Simulation summary

[PBEsol] B11 AgZr (0 0 1) surface, 19.6 Å thin film: density of states within about 0.2 eV of the Fermi energy = 0.891 states/eV per atom